First-principles data

| Formula | Symmetry | Functional | Result |
|---|---|---|---|
| Na3Co(BO3)2 | #2 | r2SCAN meta-GGA | maximum local magnetic moment 2.92 Bohr magnetons; magnetic polarization J 0.00 T; magnetic energy difference ΔE = E_other − E_FM (lowest-energy other order) -25 meV per magnetic atom |
| CsUO3I | Cmcm | r2SCAN meta-GGA | magnetic moment per atom 0.00 μB per atom |
| Ti2N2BrCl | #7 | derived from G0W0 with the Bethe-Salpeter equation (from r²SCAN) | calculated absolute deviation of the optical gap from 3.1 eV 0.11 eV |
| CaMn2B6 | #71 | DFT (PBE) | calculated density 4.37 g/cm^3; cohesive energy per atom 5.69 eV/atom; DOS at E_F 0.38 per eV per atom |
| CdI2-type TiCl2 | P-3m1 | r²SCAN+rVV10 | calculated smallest direct band-gap energy E_g,dir 0.84 eV |
| Mg4Ru7As6 | #229 | DFT (PBE) | E_form -0.35 eV/atom |
| BaSiN2 | #122 | r2SCAN meta-GGA | magnetic moment per atom 0.00 μB per atom |
| ScRh2Cu5Zn2 | P4/mmm | r2SCAN meta-GGA | magnetic moment per atom 0.00 μB per atom |